Simulation summary

[r2SCAN+rVV10] C20H22N8Pd (space group #2): mean Bader charge (Pd) = 0.87 e, mean Bader charge (C) = 0.31 e, mean Bader charge (N) = -1.00 e, mean Bader charge (H) = 0.04 e
[r2SCAN meta-GGA] NaCa3IrO6 (space group #167): nearest neighbours (Ir–O) = 1.98 Å, nearest neighbours (Na–O) = 2.33 Å, nearest neighbours (Ca–O) = 2.37 Å
[r2SCAN+rVV10] Sr2InGeTe5 (space group #36): states at the Fermi level per eV per atom of its element (Te 5p) = 0.40
[r2SCAN meta-GGA] Ca3NiAg (space group #11): bulk modulus = 34 GPa